DFT results

| Formula | Space group | Theory | Result |
|---|---|---|---|
| Mo3C2 | R-3c | r2SCAN | number of electrons in occupied 4d states per Mo atom 5.0; Mo 4d-band center vs. EF (occupied states) -3.63 eV; number of electrons in occupied 2p states per C atom 3.2; C 2p-band center vs. EF (occupied states) -5.23 eV |
| ScRu2RhGa4 | R-3m, No. 166 | r2SCAN | number of electrons in occupied 4s states per Ga atom 1.0; Ga 4s-band center vs. EF (occupied states) -7.43 eV; number of electrons in occupied 4p states per Ga atom 2.1; Ga 4p-band center vs. EF (occupied states) -3.87 eV |
| BaPtCuZn | R3m, No. 160 | r2SCAN | number of electrons in occupied 3d states per Zn atom 10; Zn 3d-band center vs. EF (occupied states) -7.35 eV |
| Ca2ZnIn3 | Pmm2, No. 25 | r2SCAN | number of electrons in occupied 3d states per Zn atom 10; Zn 3d-band center vs. EF (occupied states) -7.61 eV; number of electrons in occupied 5s states per In atom 1.3; In 5s-band center vs. EF (occupied states) -5.95 eV; number of electrons in occupied 5p states per In atom 2.8; In 5p-band center vs. EF (occupied states) -2.44 eV |
| CuNb(PO4)2 | P2_1/m, No. 11 | r2SCAN | number of electrons in occupied 3d states per Cu atom 9.6; DOS-weighted average of E − E_VBM over occupied Cu 3d states -0.90 eV; number of electrons in occupied 4d states per Nb atom 2.6; DOS-weighted average of E − E_VBM over occupied Nb 4d states -7.15 eV; number of electrons in occupied 3p states per P atom 1.0; DOS-weighted average of E − E_VBM over occupied P 3p states -8.30 eV |
| BaSrZnWO6 | F-43m, No. 216 | r2SCAN | number of electrons in occupied 5p states per Ba atom 5.9; DOS-weighted average of E − E_VBM over occupied Ba 5p states -10.23 eV; number of electrons in occupied 3d states per Zn atom 9.9; DOS-weighted average of E − E_VBM over occupied Zn 3d states -4.08 eV; number of electrons in occupied 5d states per W atom 3.1; DOS-weighted average of E − E_VBM over occupied W 5d states -4.21 eV |
| L12 NbRu3 | Pm-3m | r2SCAN | number of electrons in occupied 4d states per Nb atom 4.1; Nb 4d-band center vs. EF (occupied states) -2.84 eV; number of electrons in occupied 4d states per Ru atom 7.2; Ru 4d-band center vs. EF (occupied states) -2.64 eV |
| LuCuSn | P6_3/mmc, No. 194 | r2SCAN | number of electrons in occupied 5s states per Sn atom 1.3; Sn 5s-band center vs. EF (occupied states) -8.16 eV; number of electrons in occupied 5p states per Sn atom 3.3; Sn 5p-band center vs. EF (occupied states) -2.87 eV |